{"compound": "AlVO4", "space_group": "C2/m", "method": "r2SCAN+U", "crystal density [g/cm³]": 3.70, "energy relative to competing phases [meV/atom]": 10}